First-principles data

With r²SCAN, we obtain for Ta7W [Cmmm] (-1% uniaxial strain along [100]) a density of states N(E) averaged over approximately EF ± 0.2 eV of 1.142 states/eV per atom, a total energy per atom referenced to zero strain of 0.663 meV per atom and a uniaxial stress (tension positive) of -1.603 GPa.

With PBEsol, we obtain for orthorhombic Nb3Mo5 [Imm2] a density of states N(E) averaged over approximately EF ± 0.2 eV of 0.510 states/eV per atom, a shear modulus (VRH average) of 103.1 GPa, a polycrystalline Young's modulus (Hill) of 271.1 GPa, a Hill-averaged Poisson ratio of 0.314, a longitudinal wave velocity of the polycrystalline aggregate of 6.231 km s⁻¹ and a polycrystalline transverse sound velocity of 3.243 km s⁻¹.